r2SCAN meta-GGA predicts that AuIn [P63/mmc] has a N(E_F) including spin-orbit coupling of 0.42 per eV per atom.
r2SCAN meta-GGA predicts that RhPdGa2 [P4/mmm] has an ε_2^inter(3 eV) of 13 and an ε_2^inter(5 eV) of 6.5.
r2SCAN meta-GGA gives NbNi2Al5 [I4/mmm] a distance between the nearest nickel and aluminum atoms of 2.39 Å and a distance between the nearest niobium and aluminum atoms of 2.79 Å.
r2SCAN meta-GGA predicts that LiAc(SO4)2 [P-3m1] has an electron density-of-states effective mass of 0.68 mₑ, an effective DOS N_c (T = 300 K) of 1.4e+19 per cm³, a spacing of the two lowest CBs of 0.78 eV, an effective mass (holes) of 2.1 mₑ, a hole DOS effective mass of 3.5 mₑ and an effective density of states in the valence band at 300 K of 1.6e+20 per cm³.
r²SCAN+U predicts that Ra2UF8 [C2/m] has an electron effective mass along [010] of 19 mₑ.
r²SCAN+rVV10 predicts that CsPrCdTe3 [Cmcm] has a conduction-band effective mass of 0.59 mₑ.
r2SCAN meta-GGA predicts that V12Fe3Ni [Pmmm] has a net magnetization of 0.032 T and a spin polarisation P(E_F) of -12 %.
HSE06 hybrid DFT gives Sc3CoSi3 [C2/m] a max abs(m) in Co atomic spheres of 1.22 Bohr magnetons.
r2SCAN meta-GGA predicts that BaN2 [C2/c] has a mean Bader effective charge Q_B of Ba of 1.40 e and a mean Bader effective charge Q_B of N of -0.70 e.
r²SCAN+rVV10 gives Mn3Cr2Te8 [P-3m1] a tellurium 5p occupation number per atom of 4.5 and a centre of gravity of the occupied Te 5p states with respect to the Fermi energy of -2.91 eV.
r2SCAN meta-GGA predicts that CoNiCu [P3m1] has a mean Bader effective charge Q_B of Co of 0.11 e, a mean Bader effective charge Q_B of Ni of -0.08 e and a mean Bader effective charge Q_B of Cu of -0.03 e.
r2SCAN meta-GGA predicts that Sc6ReO12 [R-3] has a spacing between the uppermost valence band and the next one of like spin of 2.05 eV.